r2SCAN+U predicts that Fe2MoO4 [C2/m] has a total magnetic moment per atom of 0.14 Bohr magnetons per atom. Experiment gives Fe2MoO4 (inverse spinel, Fd-3m) a saturation moment per atom of 0.0257 μB (0 K).

r2SCAN+rVV10 gives Tl3PuCl6 [P21/c] a total magnetic moment per atom of 0.50 Bohr magnetons per atom.

DFT (r2SCAN) predicts that VNi4Ir [C2/m] has a total magnetic moment per atom of 0.13 Bohr magnetons per atom.

DFT (r2SCAN) predicts that YMnZn11 [C2/m] has a total magnetic moment per atom of 0.00 Bohr magnetons per atom.